Computed values

| Crystal | Space group | Functional | Volume per atom [Å³/atom] |
|---|---|---|---|
| La<sub>2</sub>RuVO<sub>6</sub> | P4/mmm | PBE | 12.3 |